monoclinic Ag10 Cl3 I1 P2 S8 [Cm]; PBE; energy of mixing from Ag5PS4Cl2 and Ag5PS4I2 in the Amm2 structure: -0.069 meV/atom